- Ca$_{3}$GeN$_{3}$ [R$\bar{3}$]: DFT-PBEsol enthalpy of formation -0.93 eV atom⁻¹